Ga₅Al₃TeSe₇ (space group P3m1, trigonal), -2.25% biaxial strain in the (0001) plane by HSE06+D3(BJ) -> frequency of the lowest Γ-point optical mode (negative values denote imaginary frequencies) 14.78 cm-1
Sr2Mn2OS2F2 (space group I4/mmm) by GGA-PBEsol -> volume per atom 16.1 Å3/atom
TlCu3S2 (space group C2/m) by GGA-PBEsol -> E_f -0.24 eV atom⁻¹ [observed: formation enthalpy = -145.8 kJ/mol (298 K, EMF)]
ZrRhNiZn (space group F4̄3m, cubic) by LDA -> electronic DOS in a window of about ±0.2 eV centered on the Fermi energy 0.700 states/eV per atom, mean magnitude of the group velocity on the Fermi surface 3.983 10⁵ m/s
Cr₃Co₄Zn (space group R3̄m, rhombohedral) by r2SCAN+rVV10 -> electronic DOS in a window of about ±0.2 eV centered on the Fermi energy 0.762 states/eV per atom, spin polarization P close to the Fermi level 74.17 %, maximum spin magnetic moment on a single atom 1.388 Bohr magnetons
β-Sn, +1% uniaxial strain along [001] by LDA -> electronic DOS in a window of about ±0.2 eV centered on the Fermi energy 0.490 states/eV per atom, mean magnitude of the group velocity on the Fermi surface 12.24 10⁵ m/s, energy difference ΔE with respect to the unstrained lattice 0.556 meV/atom, uniaxial stress (tension positive) 0.857 GPa
Hf₂VSSe₅ (space group P3m1, trigonal) by LDA -> electronic DOS in a window of about ±0.2 eV centered on the Fermi energy 0.272 states/eV per atom, spin polarization P close to the Fermi level 69.75 %, maximum spin magnetic moment on a single atom 1.131 Bohr magnetons
Mg₄HgZnO₆ (space group C2/m, monoclinic) by r2SCAN+D3(BJ)-ATM -> E_f -2.24 eV atom⁻¹
BaGaSiF (space group P4/nmm, tetragonal) by GGA-PBEsol -> second-order elastic constant C44 14.51 GPa, ν_VRH 0.342, polycrystalline P-wave velocity 3.863 km s⁻¹, S-wave velocity of the polycrystalline material 1.893 km s⁻¹, Debye temperature from elastic constants 229.5 K
WSnS2Se2 (space group R3m) by r2SCAN+rVV10 -> electronic DOS in a window of about ±0.2 eV centered on the Fermi energy 0.147 states/eV per atom
TiZn2Si (space group P4/mmm) by rSCAN -> electronic DOS in a window of about ±0.2 eV centered on the Fermi energy 0.278 states/eV per atom, mean magnitude of the group velocity on the Fermi surface 6.606 10⁵ m/s
CdZn₂Se₃ (space group P3m1, trigonal) by QSGW -> calculated E_gap 2.45 eV
LiAgAl₂Se₄ (space group I4̄2m, tetragonal) by BEEF-vdW -> volume per atom 24.6 Å3/atom
Ga₂AlB₂N₅ (space group R3m, rhombohedral) by LDA -> hole effective mass m_h* harmonically averaged over directions 0.620 mₑ
Hf₂WRu (space group P4/mmm, tetragonal) by GGA-PBEsol -> frequency of the lowest Γ-point optical mode (negative values denote imaginary frequencies) 105.0 cm-1, phonon-induced electrical resistivity parallel to the basal plane at room temperature 9.122 μΩ-cm, phonon-limited resistivity along the c axis at room temperature 10.77 μΩ-cm, dimensionless electron–phonon coupling λ_el-ph 0.413, electronic mean free path ℓ at room temperature 8.686 nm
YZrSn₄ (space group F4̄3m, cubic) by LDA (remark: without LO-TO splitting) -> ω_max(Γ) 213 cm-1